First-principles data

Q: What does HSE06 ΔSCF on r2SCAN+rVV10 geometries give for a Ge atom (in Cl2Ge; bonded to 2 Cl, and to Si of the surface) of reacted GeCl4 (split into Cl2Ge (on Si) and 2 × Cl (on Si)) on clean Si(100)-p(2×2) with buckled dimers (adsorbate coverage of 0.85 per nm²) (remark: its lab check passed, but had no case like this; a 3p hole stands in for the 3d one; other products may be lower; less sure, as electrons probably drifted into a level that the hole pulls down)?
A: The core-level Ge 3d5/2 binding energy (from the vacuum level of the adsorbate-free surface, calibrated to one measured line) is 35.97 eV.